formula & space group & system & theory & remark & result \\
\hline
amorphous SiO2 of ordinary density, built by bond switching & - & reaction Si-O + HF → Si-F + H-O of one molecule with one Si-O bond, at one 1.61 Å bond picked as typical, with the attacked Si bonded to 4 O, and the leaving O to 2 Si at an angle of 141° to the bond, at the transition state & r2SCAN+rVV10 & the glass is a bond-switching model; the highest of 2 saddles & Bader effective charge of the Si being attacked 3.27 e; net Bader charge on the departing O -1.56 e; QTAIM charge of the molecule's F atom -0.82 e; Bader charge of the transferred hydrogen 0.70 e \\
4H-SiC & P63mc & F on C's site next to P on Si's site, 4H polytype, charge 0, on the Si site with 4 C at 1.89 to 1.90 Å and the C site with 4 Si at 1.89 Å, atom: F with 2 Si at 1.62 to 1.95 Å, part of the defect & r²SCAN & - & net Bader charge on F in the ground state -0.96 e \\
an O vacancy with 2 La in place of 2 Hf beside it near the interface of amorphous HfO2 on amorphous InGaZn4O7 & - & 0.2 Å into the amorphous HfO2 from interface 1 & HISS & one site in one model; the defect moves or rebonds away from this site; a lower structure may be missing; a hybrid's energy for a metal is a doubtful reference; not checked against measurements & passivation reaction energy (negative if exothermic) exchanging atoms with double hcp La and hcp Hf (Fermi level at mid-gap of amorphous InGaZn4O7) 5.29 eV \\
amorphous oxide with a metal composition of In:Ga:Zn = 1:1:2 & - & O atom (neighbours Zn at 1.83 Å (which has 3 O), Ga at 1.85 Å (4 O), Zn at 1.95 Å (5 O); 3.48 Å from the defect) at an O vacancy (charge +2; the missing O was bonded to 1 Ga and 2 Zn; nearest metals Zn at 2.4 Å, Zn at 2.5 Å, Ga at 3.0 Å, Zn at 3.6 Å and Zn at 3.6 Å) & r2SCAN ΔSCF & not checked against measurements; a learned potential made the glass; without the cell's charged background, about 0.2 eV higher per unit of positive charge & O 1s core-level shift (CLS) from the mean O binding energy in the pristine film -0.08 eV \\
monoclinic ZrHfO$_{4}$ & #4 & substitutional arsenic on the oxygen site, ordered alloy structure, 2a position with a local environment of 2 Zr, 1 Hf and 1 O, site–neighbour distances averaging 2.21 Å & G0W0 from r2SCAN + r2SCAN relaxation energies & an unsure finite-size correction; the host's gap may be too narrow; not converged with the cell's size; not checked against measurements & ε(+7/+5) − E$_{v}$ 1.81 eV; ε(+5/+3) − E$_{v}$ 2.26 eV \\
polar orthorhombic (Pca21) Hf0.5Zr0.5O2 with La on 6.25% of the cation sites and compensating vacancies on 1.56% of the O sites & - & (001) film at 0% biaxial strain, one quasi-random Hf15Zr15La2O63 cell, uniform polarization reversal with oxygen crossing the cation planes, through Pbcm & r²SCAN & the same calculation in r2SCAN+rVV10 missed its lab check; real films switch at far lower fields & E$_{c}$,int from the path's maximum slope, forward direction 17.1 MV/cm; E$_{c}$ (intrinsic, max. path slope, backward) 16.7 MV/cm \\
cubic Ta & #229 & suspended 0.98 nm diameter [111]-oriented nanowire, temperature 300 K, axial current flow, 12 atoms in the 1D unit cell & PBEsol + non-self-consistent spin-orbit coupling on rescaled r2SCAN geometries & not checked against measurements; functionals differ widely on its moments & ballistic conductance 11.3 G₀; ballistic conductance normalised to cross-sectional area 1.17 ×10¹⁵ S/m²; ratio of ballistic conductance per cross-sectional area to that of the bulk 0.647; conductivity ratio σ/σ$_{bulk}$ assuming equal, constant relaxation times 0.398 \\
amorphous oxide with a metal composition of In:Ga:Zn = 1:3:6 & - & 11 non-hydroxyl O atoms (those within 4 Å of the defect) at interstitial H (charge -1; as a hydroxyl; nearest metals Zn at 2.4 Å, Zn at 2.5 Å, Ga at 2.8 Å, Ga at 2.9 Å and Zn at 2.9 Å) & r²SCAN & not checked against measurements; a learned potential made the glass; it may ionize in a larger cell; metals trap two of the electrons, and in HSE06 such forms are almost never as stable as charge +1; without the cell's charged background, about 0.2 eV higher per unit of positive charge & average initial-state O 1s core-level binding energy shift relative to the same atoms in the defect-free structure -0.04 eV \\
gaseous Hf(MeCp)(NMe2)2 & - & name: bis(dimethylamido)(methylcyclopentadienyl)hafnium & ωB97M-V//ωB97X-D3(BJ) & not checked against measurements & vertical ionisation energy (VIE) 5.38 eV; IP_ad 5.16 eV \\
SO$_{2}$ on an initially clean (111) surface of CoSi$_{2}$, topmost layers Si-Co-Si & - & undissociated, 0.91 molecules/nm² & rev-vdW-DF2 & - & shortest S(adsorbate)-Co(surface) bond length 2.18 Å \\
gas-phase reaction HfCp2Cl2 + SiF(OH)(OSiH3)2 → Hf(OSiF(OSiH3)2)CpCl2 + CpH & - & second reactant: a molecular model of a silanol beside a fluoride; surface modeled: silica & ωB97M-V//ωB97X-D3(BJ) & not checked against measurements & ΔH‡ (298 K, singlet path, vs. separated reactants) 39.2 kJ/mol \\
bare Ru(0001) & - & surface Ru atom (bonded to 9 Ru, and to Ru of the adsorbate; level with the adsorbate-free surface's top heavy atom) beside intact adsorbed RuCp2, coverage 0.99 per nm² & r2SCAN+rVV10 & partly dissociated, with a bond stretched by over 18%; at best metastable, as a reacted form is lower & shortest Ru-Ru bond distance 2.57 Å; longest Ru–Ru bond 2.77 Å; d(Ru_surf–Ru_ads) 2.80 Å \\
SiBr* → Br* + Si* on Si-precovered Mo(110) (14.3 Si atoms/nm²) & - & 1.12 nm² of surface per periodic cell & RPBE//rev-vdW-DF2 & the surface itself rearranges; a lower path, on which other bonds change too, may exist & activation energy from the adsorbed reactant 0.93 eV \\
amorphous oxide with a metal composition of In:Ga:Zn = 1:3:2 & - & O atom (bonded to 1 In and 2 Ga; 3.98 Å from the defect) at an O vacancy (charge +2; the missing O was bonded to 2 In, 1 Ga and 1 Zn; nearest metals In at 2.1 Å, Ga at 2.2 Å, Zn at 2.5 Å, Zn at 3.6 Å and In at 3.6 Å) & LAK on r2SCAN geometries & such values missed their lab check; a learned potential made the glass & ¹⁷O quadrupolar coupling constant C_Q 3.91 MHz \\
amorphous SiOCN with 11% H (modelled as Si40O40N18C10H14) & - & reaction Si-C + HF → Si-F + H-C of one molecule with one Si-C bond, at one 1.98 Å bond picked for a low product, with the attacked Si bonded to 3 O and 1 C, and the leaving C to 2 H and 2 Si at angles of 101°, 102° and 140° to the bond & transition-state theory on r2SCAN+rVV10 & not checked against measurements; the glass is a bond-switching model; may be several orders of magnitude too high; no tunnelling or back reaction & intrinsic rate constant at 25 °C with the molecule in place at the bond (log10 of the value in s⁻¹) -8.4; log₁₀ of the pseudo-first-order rate constant per bond in s⁻¹, in equilibrium with gas at 1 bar and 25 °C -8.4 \\
host O atom near the interface of a-Al$_{2}$O$_{3}$ on a-InGaZnO$_{4}$ & - & 0.7 Å into the amorphous InGaZnO4 from interface 2, total charge +1, reaction: O-H → H on another O, sought towards the channel's middle & HISS & one path at one site in one model; the products have a lower arrangement; not checked against measurements & activation energy of the reverse reaction 0.24 eV; reaction energy 0.08 eV \\